Simulation summary

orthorhombic BrSe$_{2}$U (Cmcm, #63) by r2SCAN+rVV10 → plasma frequency 1.83 eV, root-mean-square Fermi velocity 3.13 ×10⁵ m/s, ρλ 49.8 ×10⁻¹⁶ Ω m², ω$_{p}$,min 0.10 eV, largest principal value of ω$_{p}$ 2.56 eV, ρλ product along the best axis 25.8 ×10⁻¹⁶ Ω m²